compound; case; method; Hirshfeld spin on NH2; Hirshfeld spin population on the N,N'-diisopropylacetamidinato ligand
gaseous MoO2(NH2)(iPr-amd)⁺; doublet, cation of: amido(N,N'-diisopropylacetamidinato)dioxomolybdenum; ωB97X-D3(BJ); 0.00; 0.99